tetragonal NaBa31O31Br (space group I4mm, tetragonal) | PBE0 | formation energy -2.54 eV/atom
triclinic GdAg8Ga7O8S8 (space group P1, triclinic) | DFT-r2SCAN | computed band gap 0.82 eV